DFT results

Formula  Space group  Functional  Remark  Result
P8TeSe11  P1  MACE-MPA-0+D3(BJ) (machine-learned potential)  -  V/N 25.4 Å^3/atom
Hf6SnBi2  P-62m  AM05  -  V/N 22.2 Å^3/atom
PbCd$_{2}$SeTe$_{2}$  #156  SCAN+rVV10  -  hole conductivity effective mass (directional harmonic mean) 0.319 m0
ScIn$_{2}$B$_{2}$N$_{5}$  #160  DFT (r2SCAN)  -  hole conductivity effective mass (directional harmonic mean) 0.534 m0
RhAg$_{6}$  #139  hybrid DFT (HSE06)  doubtful: it includes the strain energy of another functional's geometry  ΔH$_{f}$ 0.10 eV/atom
Ag8Ga  I4/mmm  HSEsol  -  density of states within about 0.2 eV of the Fermi energy 0.244 states/eV per atom
Rb2PbCl4  C2/m  DFT (r2SCAN)  -  V/N 32.4 Å^3/atom
NiSbSn  #166  DFT (r2SCAN)  -  V/N 20.8 Å^3/atom